First-principles data

Rb₂AgCuF₆ (P4/mbm, no. 127) by r2SCAN+rVV10 => E_f -2.27 eV/atom